Relaxed structures from a DFT study of an O vacancy near the interface of Al2O3 on In-terminated InP(001)

They can include metastable forms and reference structures, such as a clean host or a free molecule. Learned potentials proposed many of the starting structures, and made any amorphous part.

A periodic cell (Al58H2In56O97P48, charge +2), relaxed in r2SCAN:
261
Lattice="11.8136 0 0 0 11.8136 0 0.3338 0.4991 31.6408" pbc="T T T"
In 6.502 5.666 0.04
In 0.516 0.163 0.051
O 7.936 10.86 0.103
In 9.07 3.087 0.237
In 2.792 3.305 0.246
In 11.577 6.297 0.156
In 6.105 0.052 0.413
In 8.969 9.238 0.919
In 2.955 9.11 0.975
P 4.531 4.766 1.556
P 7.421 1.806 1.696
P 10.33 4.711 1.729
P 7.325 7.511 1.741
P 1.53 1.739 1.821
P 1.378 7.446 1.836
P 10.662 10.822 1.853
P 4.557 10.675 2.009
In 8.967 0.335 3.195
In 11.831 3.229 3.204
In 5.895 3.292 3.152
In 3.07 6.106 3.212
In 8.841 6.136 3.26
In 5.972 9.02 3.342
In 0.053 9.148 3.303
In 2.969 0.357 3.371
P 4.512 1.821 4.738
P 10.341 1.825 4.744
P 1.53 4.68 4.683
P 7.357 4.691 4.736
P 10.344 7.643 4.702
P 7.479 10.616 4.663
P 4.403 7.638 4.767
P 1.533 10.609 4.788
In 11.856 6.181 6.149
In 5.972 0.269 6.151
In 11.811 0.3 6.177
In 2.974 3.241 6.202
In 8.851 3.253 6.22
In 5.907 6.177 6.217
In 8.896 9.142 6.181
In 2.978 9.146 6.259
P 1.473 1.778 7.664
P 7.382 1.76 7.686
P 4.406 4.731 7.695
P 10.345 4.751 7.659
P 1.463 7.669 7.683
P 7.377 7.701 7.657
P 10.333 10.64 7.666
P 4.463 10.657 7.672
In 2.952 0.31 9.124
In 8.858 0.287 9.148
In 5.883 3.243 9.13
In 11.808 3.264 9.124
In 8.848 6.222 9.114
In 5.907 9.168 9.143
In 11.791 9.158 9.128
In 2.927 6.204 9.16
P 4.399 1.794 10.629
P 10.314 1.807 10.61
P 1.432 4.748 10.647
P 7.333 4.768 10.586
P 4.416 7.688 10.62
P 10.308 7.691 10.619
P 1.425 10.678 10.593
P 7.354 10.653 10.642
In 8.795 3.283 12.025
In 2.893 9.178 12.004
In 5.893 0.35 12.099
In 11.789 0.351 12.087
In 2.932 3.284 12.086
In 5.87 6.212 12.109
In 11.731 6.198 12.111
In 8.816 9.144 12.073
P 1.422 7.725 13.514
P 4.353 10.652 13.483
P 10.207 10.728 13.523
P 1.423 1.865 13.588
P 7.332 1.896 13.581
P 4.402 4.73 13.622
P 10.195 4.729 13.591
P 7.383 7.654 13.608
In 2.998 0.405 14.946
In 5.86 9.21 14.911
In 11.695 9.215 14.864
In 8.756 0.388 15.038
In 11.655 3.263 15.05
In 2.831 6.201 14.985
In 5.887 3.305 15.163
In 8.715 6.09 15.166
P 1.36 10.752 16.273
P 4.532 7.56 16.362
P 10.27 7.729 16.418
P 7.071 10.88 16.415
P 1.209 4.876 16.459
P 4.519 1.69 16.584
P 10.31 1.703 16.621
P 7.262 4.732 16.923
In 2.959 9.17 17.288
In 8.533 9.155 17.415
In 2.819 3.247 17.497
In 0.226 0.358 18.015
In 11.888 6.654 18.004
In 8.753 2.997 18.137
In 5.769 6.432 18.317
O 1.702 7.819 18.353
In 5.975 0.395 18.473
O 7.082 8.103 18.527
O 1.368 1.987 18.551
O 3.695 4.618 18.834
O 7.827 1.351 19.099
O 2.817 10.048 19.24
O 8.673 10.128 19.308
H 10.002 4.255 19.352
O 4.197 0.693 19.738
Al 1.557 8.886 19.729
O 5.674 10.355 19.838
O 0.913 4.371 19.918
Al 7.104 9.283 19.86
O 11.665 9.197 19.995
O 11.585 11.678 20.009
Al 1.009 2.562 20.145
O 11.225 6.704 20.121
Al 2.698 4.464 20.208
O 5.257 6.702 20.323
Al 10.166 10.522 20.253
Al 3.981 10.83 20.324
Al 11.17 5.013 20.431
O 2.639 2.766 20.839
Al 7.961 1.219 20.914
O 11.296 2.32 20.948
Al 4.341 1.94 21.022
O 6.214 1.899 21.043
O 2.436 8.059 21.06
Al 3.77 6.92 21.25
O 7.284 8.313 21.31
O 9.556 12.097 21.285
Al 11.021 8.16 21.358
O 8.48 2.847 21.614
O 2.881 5.441 21.638
O 9.718 9.416 21.555
Al 11.395 0.633 21.732
O 4.702 3.505 21.87
O 3.058 10.481 21.904
Al 6.313 6.945 21.961
Al 6.562 3.428 22.061
O 10.72 4.712 22.09
O 7.358 11.754 22.129
Al 10.144 3.037 22.173
O 6.888 5.199 22.32
O 4.305 0.752 22.419
O 1.275 0.907 22.467
O 9.955 7.237 22.554
Al 8.569 8.444 22.588
O 0.386 8.856 22.626
Al 2.174 9.046 22.557
O 4.715 7.264 22.67
Al 3.388 4.158 22.843
Al 6.001 0.785 22.878
Al 8.981 11.37 22.989
O 10.886 11.352 23.145
Al 2.748 11.876 23.106
O 11.045 2.302 23.476
O 6.547 2.438 23.525
Al 10.386 5.82 23.466
O 7.424 7.35 23.549
O 1.787 3.764 23.703
O 8.549 9.773 23.828
Al 1.112 2.037 23.923
O 2.738 8.089 23.921
Al 11.755 10.07 23.884
O 4.357 4.995 23.987
Al 7.513 5.659 23.962
O 8.914 1.007 24.105
O 1.758 10.419 24.142
O 9.102 4.913 24.263
Al 3.893 6.762 24.268
O 2.813 1.249 24.505
O 11.754 6.218 24.521
O 6.294 12.045 24.597
Al 7.402 1.602 24.784
Al 1.256 5.046 24.921
Al 10.354 1.577 25.104
O 6.907 4.78 25.346
Al 8.113 8.908 25.349
Al 2.34 9.134 25.29
O 10.989 9.442 25.341
O 0.324 1.376 25.38
O 5.159 6.915 25.413
O 2.645 5.907 25.508
Al 5.149 4.857 25.561
O 9.237 7.452 25.621
O 6.366 9.454 25.686
Al 11.383 7.676 25.783
Al 8.588 4.039 25.898
Al 3.728 1.488 26.048
O 10.255 3.245 25.977
O 4.632 3.085 26.132
Al 6.098 11.164 26.11
O 7.86 2.422 26.217
O 1.219 8.288 26.337
O 3.63 9.066 26.423
O 1.072 4.225 26.474
O 9.775 12.209 26.46
Al 5.309 8.261 26.566
O 4.613 11.889 26.699
O 8.657 9.661 26.896
Al 10.322 10.461 26.886
Al 0.797 0.943 26.992
O 11.052 6.559 27.135
Al 2.655 5.072 27.244
O 4.558 5.306 27.233
Al 9.25 6.636 27.203
O 0.309 11.12 27.2
O 2.425 1.46 27.291
Al 11.436 3.553 27.261
O 8.736 4.977 27.418
O 6.771 7.386 27.399
O 6.972 12.036 27.42
Al 8.48 1.202 27.572
Al 2.557 8.145 27.71
Al 4.861 3.616 27.937
O 11.575 1.96 28.031
O 1.946 6.462 28.142
O 4.309 7.652 28.243
Al 5.725 6.237 28.335
Al 7.736 8.801 28.278
O 3.097 3.765 28.432
O 10.822 9.447 28.439
Al 12.07 6.162 28.517
O 6.092 9.604 28.494
Al 5.399 12.163 28.525
O 4.917 2.051 28.645
O 6.317 4.518 28.638
O 8.802 2.614 28.72
O 8.945 7.437 28.692
O 11.698 4.446 28.803
Al 0.406 10.404 28.803
Al 8.042 4.176 28.922
O 1.976 9.513 28.864
Al 3.08 1.911 28.951
O 9.235 12.056 29.012
O 3.696 11.923 29.294
Al 10.599 1.3 29.405
Al 5.185 8.532 29.536
Al 10.075 8.386 29.703
O 11.511 7.124 29.797
O 8.456 9.499 29.788
Al 3.023 10.496 29.948
O 11.776 11.768 29.877
O 5.984 7.005 29.991
Al 8.072 11.182 30.002
O 6.451 11.954 30.002
O 1.759 2.16 30.152
Al 0.6 3.518 30.182
O 8.207 4.806 30.613
O 10.936 2.527 30.733
O 4.158 9.331 30.654
H 4.319 2.968 30.912
O 1.315 4.768 31.194
O 10.44 8.47 31.443
O 2.121 10.855 31.399

A periodic cell (Al58H2In56O97P48, charge +2), relaxed in HSE06:
261
Lattice="11.8136 0 0 0 11.8136 0 0.3338 0.4991 31.6408" pbc="T T T"
In 6.429 5.676 0.017
In 0.529 0.124 0.067
O 7.906 10.825 0.101
In 9.027 3.078 0.211
In 11.534 6.309 0.165
In 2.772 3.305 0.251
In 6.105 0.033 0.424
In 2.954 9.079 0.944
In 8.95 9.222 0.916
P 4.526 4.737 1.574
P 7.431 1.777 1.709
P 10.324 4.677 1.715
P 7.323 7.479 1.744
P 1.544 1.71 1.818
P 1.378 7.429 1.838
P 10.656 10.787 1.861
P 4.557 10.633 2
In 8.981 0.314 3.211
In 11.841 3.205 3.194
In 5.913 3.269 3.159
In 3.072 6.089 3.218
In 8.851 6.107 3.254
In 5.983 8.996 3.342
In 0.062 9.125 3.313
In 2.989 0.326 3.367
P 4.533 1.786 4.738
P 10.371 1.797 4.748
P 1.547 4.647 4.685
P 7.383 4.662 4.741
P 10.361 7.607 4.706
P 7.495 10.585 4.671
P 4.426 7.608 4.77
P 1.555 10.582 4.79
In 5.999 0.245 6.158
In 11.846 0.277 6.186
In 3.004 3.211 6.205
In 8.886 3.23 6.222
In 0.07 6.152 6.153
In 5.94 6.154 6.219
In 8.923 9.113 6.187
In 3.007 9.121 6.259
P 1.516 1.745 7.678
P 7.425 1.731 7.687
P 4.454 4.695 7.696
P 10.389 4.714 7.668
P 1.503 7.636 7.684
P 7.418 7.664 7.67
P 4.502 10.622 7.678
P 10.374 10.607 7.668
In 3.001 0.276 9.137
In 8.906 0.262 9.148
In 5.947 3.225 9.138
In 11.852 3.23 9.139
In 8.908 6.194 9.125
In 11.841 9.132 9.131
In 2.978 6.17 9.153
In 5.953 9.14 9.152
P 4.46 1.771 10.623
P 10.375 1.755 10.627
P 1.481 4.728 10.648
P 7.432 4.717 10.609
P 4.475 7.64 10.62
P 10.365 7.669 10.63
P 1.486 10.63 10.61
P 7.416 10.622 10.645
In 2.949 9.112 12.016
In 5.969 0.34 12.087
In 11.841 0.29 12.109
In 8.904 3.247 12.074
In 2.979 3.251 12.071
In 5.971 6.188 12.093
In 11.802 6.19 12.122
In 8.889 9.135 12.09
P 4.427 10.619 13.435
P 1.474 1.832 13.576
P 7.437 1.834 13.604
P 4.494 4.692 13.564
P 10.327 4.703 13.636
P 7.467 7.633 13.616
P 1.47 7.701 13.573
P 10.296 10.659 13.59
In 3.004 0.302 14.883
In 2.954 6.152 14.934
In 5.981 9.262 14.873
In 11.724 9.13 15.011
In 8.886 0.365 15.098
In 5.929 3.249 15.108
In 11.824 3.276 15.12
In 8.848 6.103 15.168
P 4.529 7.692 16.271
P 1.33 10.821 16.346
P 4.618 1.518 16.443
P 1.577 4.744 16.539
P 7.264 10.769 16.475
P 10.439 7.536 16.608
P 10.379 1.793 16.686
P 7.289 4.723 16.821
In 2.912 9.195 17.314
In 8.7 9.035 17.541
In 2.99 2.931 17.636
In 5.906 6.564 18.037
In 0.285 0.526 18.149
In 8.751 3.065 18.172
In 0.351 6.306 18.196
In 6.029 0.357 18.401
O 1.674 7.848 18.401
O 7.17 8.055 18.668
O 1.498 2.047 18.825
O 7.795 1.418 19.106
O 4.257 3.403 19.208
O 2.773 10.101 19.252
O 8.656 10.148 19.358
H 9.664 4.318 19.452
O 4.283 0.673 19.676
O 0.549 4.577 19.704
Al 1.454 8.982 19.712
O 4.632 6.315 19.774
O 5.651 10.286 19.85
Al 7.119 9.302 19.939
O 11.577 9.287 20.004
O 11.539 11.743 20.046
O 11.047 6.816 20.191
Al 1.104 2.976 20.273
Al 4.097 4.698 20.308
Al 10.149 10.589 20.288
Al 3.986 10.856 20.313
Al 10.921 5.139 20.486
Al 4.373 2.121 20.76
Al 7.936 1.304 20.921
O 11.367 2.451 21.006
O 6.228 2.006 21.09
Al 3.575 7.014 21.098
O 2.322 8.202 21.063
O 2.617 2.912 21.24
O 9.53 0.402 21.3
O 2.869 5.447 21.414
Al 10.956 8.221 21.375
O 7.219 8.327 21.427
O 8.46 2.947 21.649
O 9.656 9.491 21.584
Al 11.395 0.727 21.725
O 4.853 3.836 21.654
O 3.098 10.575 21.93
Al 6.652 3.555 22.099
O 7.325 11.839 22.127
Al 10.143 3.076 22.194
O 10.592 4.784 22.158
O 4.269 0.989 22.308
Al 6.361 7.099 22.36
O 4.657 7.25 22.434
O 1.219 0.914 22.515
O 6.917 5.367 22.505
Al 3.123 4.078 22.62
O 9.883 7.318 22.632
O 0.316 8.916 22.617
Al 2.108 9.171 22.579
Al 8.578 8.557 22.655
Al 5.951 0.94 22.796
Al 8.95 11.463 23
Al 2.79 12.049 23.002
O 10.837 11.407 23.145
O 10.977 2.319 23.511
O 6.49 2.559 23.541
Al 10.31 5.893 23.536
O 1.614 3.8 23.698
O 7.426 7.508 23.784
O 2.709 8.057 23.824
Al 1.036 2.052 23.938
O 4.143 4.883 23.867
O 8.515 9.871 23.866
Al 11.703 10.118 23.891
O 8.843 1.065 24.129
O 1.707 10.357 24.129
Al 7.495 5.771 24.189
Al 3.758 6.658 24.17
O 9.062 5.005 24.411
O 2.775 1.266 24.493
O 11.699 6.265 24.55
O 6.184 12.131 24.552
Al 7.32 1.653 24.778
Al 1.172 5.063 24.924
Al 10.292 1.596 25.133
O 5.136 6.882 25.178
Al 2.292 9.061 25.228
O 10.944 9.476 25.349
O 0.269 1.401 25.402
Al 5.032 4.72 25.431
O 6.813 4.752 25.402
Al 8.074 8.929 25.351
O 2.579 5.924 25.475
O 9.246 7.489 25.663
O 6.314 9.484 25.654
Al 11.319 7.707 25.81
Al 3.679 1.453 26.038
O 10.205 3.25 26.03
Al 8.543 4.03 25.969
O 4.581 3.039 26.09
Al 6.048 11.199 26.06
O 7.805 2.428 26.221
O 1.177 8.284 26.323
O 3.602 8.982 26.336
Al 5.267 8.199 26.398
O 1.028 4.248 26.481
O 9.727 12.225 26.474
O 4.564 11.866 26.692
O 8.607 9.682 26.895
Al 10.276 10.478 26.881
Al 0.756 0.945 26.996
O 4.511 5.302 27.106
Al 2.615 5.08 27.214
Al 9.239 6.642 27.229
O 11.026 6.563 27.161
O 12.068 11.133 27.205
O 2.387 1.446 27.287
Al 11.415 3.549 27.284
O 6.7 7.407 27.304
O 6.927 12.041 27.395
O 8.667 5.007 27.454
Al 8.427 1.224 27.587
Al 2.533 8.137 27.67
Al 4.816 3.621 27.884
O 11.545 1.956 28.051
O 1.922 6.465 28.127
O 4.283 7.641 28.193
Al 5.659 6.251 28.258
Al 7.695 8.827 28.271
O 3.071 3.775 28.389
O 10.802 9.428 28.417
Al 12.053 6.156 28.528
Al 5.384 12.168 28.52
O 4.879 2.058 28.604
O 6.222 4.55 28.615
O 6.1 9.63 28.568
O 8.639 2.637 28.715
O 8.875 7.451 28.693
O 11.685 4.44 28.818
O 1.969 9.518 28.82
Al 0.387 10.379 28.779
Al 3.058 1.912 28.936
Al 7.933 4.195 28.937
O 9.215 12.091 29.029
O 3.691 11.921 29.293
Al 10.634 1.241 29.429
Al 5.156 8.517 29.496
Al 10.036 8.393 29.692
O 11.477 7.11 29.806
O 8.471 9.522 29.766
O 5.956 6.995 29.939
Al 3.012 10.487 29.923
O 11.781 11.721 29.892
Al 8.047 11.19 29.996
O 6.446 12.001 30.005
O 1.731 2.14 30.133
Al 0.578 3.497 30.192
O 8.121 4.796 30.633
O 4.114 9.289 30.622
O 10.901 2.51 30.723
H 4.274 3.015 30.861
O 1.3 4.735 31.207
O 10.413 8.465 31.432
O 2.128 10.835 31.387

A periodic cell (Al58H2In56O97P48, charge +1, net moment 1 μB), relaxed in HSE06:
261
Lattice="11.8136 0 0 0 11.8136 0 0.3338 0.4991 31.6408" pbc="T T T"
In 6.431 5.725 0.021
In 0.516 0.121 0.089
O 7.89 10.823 0.115
In 8.981 3.072 0.165
In 11.483 6.328 0.182
In 2.752 3.331 0.253
In 6.084 0.023 0.447
In 8.93 9.226 0.933
In 2.938 9.089 0.992
P 4.522 4.752 1.572
P 7.421 1.773 1.709
P 10.294 4.656 1.703
P 1.545 1.713 1.826
P 7.32 7.483 1.782
P 1.359 7.42 1.851
P 10.648 10.777 1.877
P 4.551 10.633 2.043
In 8.972 0.311 3.217
In 11.826 3.2 3.191
In 5.905 3.269 3.154
In 3.061 6.077 3.227
In 8.851 6.09 3.267
In 0.053 9.112 3.331
In 2.98 0.332 3.39
In 5.977 8.989 3.375
P 4.541 1.78 4.748
P 1.545 4.625 4.691
P 7.384 4.639 4.746
P 10.364 7.583 4.722
P 7.503 10.572 4.688
P 10.374 1.779 4.754
P 4.424 7.584 4.787
P 1.557 10.566 4.799
In 6.002 0.228 6.173
In 11.847 0.255 6.197
In 3.006 3.192 6.217
In 8.887 3.205 6.232
In 0.075 6.127 6.169
In 5.946 6.126 6.231
In 8.928 9.091 6.202
In 3.008 9.101 6.273
P 1.529 1.711 7.683
P 7.439 1.699 7.699
P 4.471 4.659 7.706
P 10.399 4.676 7.675
P 1.516 7.604 7.695
P 7.433 7.627 7.678
P 4.515 10.59 7.686
P 10.39 10.573 7.679
In 3.011 0.237 9.15
In 8.926 6.157 9.14
In 8.921 0.225 9.163
In 5.958 3.183 9.159
In 11.863 3.189 9.15
In 3.001 6.138 9.162
In 5.965 9.097 9.162
In 11.853 9.093 9.151
P 4.478 1.717 10.636
P 10.403 1.702 10.639
P 1.508 4.683 10.635
P 7.45 4.676 10.616
P 4.497 7.597 10.634
P 10.395 7.614 10.645
P 1.513 10.578 10.621
P 7.444 10.564 10.643
In 2.972 9.062 12.046
In 11.864 0.225 12.132
In 5.984 0.259 12.091
In 2.989 3.205 12.076
In 8.931 3.207 12.077
In 5.992 6.138 12.118
In 11.861 6.144 12.136
In 8.906 9.074 12.106
P 4.464 10.54 13.468
P 1.507 1.77 13.577
P 7.46 1.761 13.562
P 4.491 4.646 13.566
P 10.395 4.647 13.614
P 1.522 7.64 13.614
P 7.491 7.578 13.633
P 10.351 10.553 13.597
In 3.035 0.241 14.896
In 5.978 9.151 14.945
In 8.914 0.283 15.041
In 3.018 6.118 15.011
In 5.939 3.168 15.057
In 11.838 3.19 15.132
In 8.946 6.065 15.148
In 11.771 9.043 15.087
P 4.596 7.582 16.442
P 7.29 10.732 16.444
P 1.401 10.753 16.367
P 4.638 1.461 16.451
P 10.389 1.665 16.623
P 7.418 4.573 16.63
P 1.591 4.674 16.552
P 10.496 7.449 16.7
In 2.948 9.123 17.424
In 8.804 9.08 17.533
In 3.04 2.913 17.654
In 6.299 6.409 17.961
In 0.3 0.479 18.14
In 8.808 2.965 18.141
In 0.485 6.158 18.346
In 6.061 0.291 18.41
O 1.498 7.939 18.376
O 7.304 8.058 18.612
O 1.49 2.048 18.802
O 7.746 1.375 19.133
O 4.405 3.311 19.175
H 9.544 4.003 19.31
O 2.669 10.128 19.303
O 8.59 10.212 19.339
Al 1.279 9.016 19.73
O 4.337 0.639 19.761
O 3.139 5.842 19.82
O 5.611 10.201 19.794
O 0.58 4.594 19.874
Al 7.115 9.255 19.913
O 5.89 5.86 19.966
O 11.407 9.388 20.017
O 11.477 11.818 20.05
Al 4.474 4.788 20.072
Al 1.083 2.937 20.258
Al 10.051 10.664 20.304
Al 3.968 10.81 20.307
O 11.597 6.991 20.566
Al 4.396 2.187 20.694
Al 7.916 1.387 20.941
O 6.226 2.146 21.122
O 11.379 2.475 21.05
O 2.204 8.346 21.106
O 2.574 2.946 21.222
Al 2.952 6.814 21.189
O 9.484 0.443 21.323
Al 11.939 5.497 21.273
O 7.079 8.204 21.395
Al 6.108 6.691 21.55
Al 10.913 8.378 21.508
O 4.747 3.945 21.629
O 9.498 9.548 21.588
O 8.477 3.03 21.702
Al 11.345 0.77 21.75
O 3.169 10.662 21.99
Al 6.689 3.641 22.133
O 7.259 11.937 22.139
Al 10.183 3.221 22.17
O 4.412 6.814 22.163
O 4.214 1.254 22.377
O 10.752 4.891 22.389
O 1.198 0.916 22.544
O 6.854 5.423 22.549
O 9.826 7.408 22.647
Al 2.117 9.278 22.633
Al 3.228 3.722 22.72
Al 8.411 8.56 22.678
O 0.301 9.069 22.685
Al 5.914 1.058 22.817
Al 8.914 11.506 23.003
Al 2.805 12.139 23.005
O 10.818 11.465 23.174
O 10.927 2.352 23.509
O 6.459 2.653 23.577
O 1.603 3.753 23.681
Al 10.156 6.048 23.688
O 2.826 8.075 23.765
Al 0.942 2.055 23.946
O 4.122 4.686 23.913
O 8.503 9.97 23.852
Al 3.775 6.532 24.02
O 7.565 7.692 24.026
Al 11.729 10.233 23.983
O 8.788 1.098 24.151
O 1.764 10.337 24.224
Al 7.155 6.007 24.26
O 2.744 1.282 24.531
O 8.855 5.188 24.463
O 6.099 0.415 24.579
O 11.667 6.337 24.585
Al 7.284 1.71 24.8
Al 1.134 5.096 24.857
O 5.282 6.835 24.857
Al 10.222 1.651 25.141
Al 2.361 8.957 25.239
Al 8.138 8.952 25.288
O 12.019 1.414 25.415
Al 5.004 4.518 25.438
O 6.726 4.75 25.435
O 2.569 5.945 25.357
O 10.96 9.57 25.412
O 6.326 9.563 25.583
O 9.421 7.576 25.74
Al 8.456 4.128 25.927
Al 11.325 7.766 25.879
O 10.159 3.332 26.007
Al 3.643 1.386 26.08
Al 5.38 8.162 26.062
Al 6.037 11.237 26.064
O 7.786 2.486 26.233
O 4.572 2.94 26.157
O 3.693 8.73 26.341
O 1.015 4.255 26.42
O 1.207 8.308 26.366
O 9.683 0.468 26.505
O 4.522 11.803 26.731
O 8.56 9.717 26.884
Al 10.232 10.522 26.894
Al 0.709 0.971 27.006
O 4.449 5.311 27.014
Al 2.578 5.064 27.155
O 11.067 6.533 27.201
Al 9.3 6.646 27.241
O 6.533 7.443 27.243
O 12.026 11.17 27.244
O 2.349 1.424 27.314
Al 11.388 3.591 27.252
O 6.892 12.088 27.408
O 8.602 5.059 27.456
Al 8.379 1.294 27.611
Al 2.568 8.081 27.742
Al 4.768 3.629 27.926
O 11.504 1.994 28.047
O 1.894 6.42 28.089
Al 7.635 8.868 28.25
Al 5.524 6.325 28.273
O 3.028 3.777 28.371
O 10.786 9.43 28.417
O 4.128 7.543 28.525
O 4.846 2.057 28.643
O 6.113 4.627 28.647
Al 12.06 6.141 28.571
O 6.057 9.678 28.605
Al 5.36 12.153 28.551
O 8.82 7.486 28.653
O 8.494 2.688 28.753
O 11.68 4.431 28.815
O 1.973 9.517 28.841
Al 0.383 10.367 28.779
Al 7.841 4.266 28.929
Al 3.03 1.898 28.954
O 9.193 12.149 29.053
O 3.662 11.925 29.329
Al 10.654 1.226 29.435
Al 5.149 8.551 29.56
Al 9.985 8.412 29.677
O 8.452 9.556 29.741
O 11.454 7.117 29.819
O 6.085 7.088 29.934
O 11.778 11.708 29.908
Al 2.999 10.487 29.965
Al 8.033 11.217 30.005
O 6.429 12.019 30.032
O 1.704 2.132 30.144
Al 0.559 3.492 30.189
O 8.087 4.838 30.634
O 10.881 2.507 30.72
O 4.145 9.358 30.705
H 4.238 3.051 30.844
O 1.275 4.734 31.205
O 10.351 8.458 31.425
O 2.1 10.825 31.425
